DFT results

Q: What does DFT-PBEsol give for the (110) surface plane of monoclinic Se1 Sn1 Te1 (C2/m, No. 12) (3.8 Å slab)?
A: The mean distance to the nearest neighbour is 2.638 Å, the distance between the film's outermost nuclei is 3.730 Å and the shortest distance between two atoms is 2.566 Å.

Q: What does DFT-r2SCAN give for the (110) surface of Heusler ScPd2Sn (Fm-3m) (4.6 Å film)?
A: The mean distance to the nearest neighbour is 2.666 Å, the distance between the film's outermost nuclei is 2.387 Å and the shortest distance between two atoms is 2.632 Å.

Task: estimate the DFT-r2SCAN result for the (110) surface plane of monoclinic B2 Ni3 Pt2 (C2/m, No. 12) (8.4 Å slab).
Answer: mean distance to the nearest neighbour 2.032 Å, distance between the film's outermost nuclei 7.281 Å and shortest distance between two atoms 1.945 Å

Q: What does DFT-r2SCAN give for the (001) surface plane of α-cristobalite GeO₂ (P4₁2₁2, No. 92) (10.8 Å slab)?
A: The mean distance to the nearest neighbour is 1.722 Å, the distance between the film's outermost nuclei is 9.979 Å and the shortest distance between two atoms is 1.629 Å.

Task: estimate the DFT-PBEsol result for the (0001) surface of Fe3Pt (P63/mmc) (6.4 Å film).
Answer: mean distance to the nearest neighbour 2.556 Å, distance between the film's outermost nuclei 4.293 Å and shortest distance between two atoms 2.461 Å

Q: What does DFT-r2SCAN give for the (101) surface plane of tetragonal Cu1 In1 Sn1 (P4₂/mmc, No. 131) (10.9 Å slab)?
A: The mean distance to the nearest neighbour is 2.712 Å, the distance between the film's outermost nuclei is 9.340 Å and the shortest distance between two atoms is 2.675 Å.

Q: What does DFT-HSE06 give for the (100) surface plane of orthorhombic I1 N1 Zn2 (Pnma, No. 62) (9.5 Å slab)?
A: The mean distance to the nearest neighbour is 2.113 Å, the distance between the film's outermost nuclei is 9.181 Å and the shortest distance between two atoms is 1.811 Å.

Task: estimate the DFT-PBEsol result for a slab model of the (001) surface of Pd1 Sr2 (≈10 Å thick, Sr → La substitution at the outermost Sr sites).
Answer: mean distance to the nearest neighbour 3.020 Å, height between the outermost atoms 9.098 Å and distance from a replaced site to the nearest atom of the rest of the film 2.945 Å

Q: What does DFT-r2SCAN give for the (110) surface plane of tetragonal Ag1 Mg2 Y3 (P4/mmm, No. 123) (10.4 Å slab)?
A: The mean distance to the nearest neighbour is 3.126 Å, the distance between the film's outermost nuclei is 8.051 Å and the shortest distance between two atoms is 2.997 Å.

Task: estimate the DFT-PBEsol result for the (001) surface of CrAsSe (P213) (6.0 Å film).
Answer: mean distance to the nearest neighbour 2.430 Å, distance between the film's outermost nuclei 3.954 Å and shortest distance between two atoms 2.412 Å

Task: estimate the DFT-PBEsol result for a (110) film of BaPdGa (about 10 Å thick (on the ordered crystal's own axes), with Ca for the outermost Ba).
Answer: mean distance to the nearest neighbour 2.636 Å, height between the outermost atoms 8.065 Å and distance from a replaced site to the nearest atom of the rest of the film 2.720 Å

Q: What does DFT-r2SCAN give for the (100) surface of WMo2Co2 (I4mm) (10.8 Å film)?
A: The mean distance to the nearest neighbour is 2.512 Å, the distance between the film's outermost nuclei is 9.377 Å and the shortest distance between two atoms is 2.361 Å.